Computed values

Task: estimate the PBE result for Cu5Ni2 [R-3m].
Answer: magnetic moment per atom 0.07 μB per atom